Calculated properties

FeGe$_{2}$ (iron digermanide) [I4/mcm, no. 140], at 6 GPa by r²SCAN => lowest ω$_{opt}$(Γ) (< 0 if imaginary) 144.4 cm^-1
LaYPtPd [F$\bar{4}$3m, no. 216] by GGA-PBEsol => V/N 22.2 Å^3/atom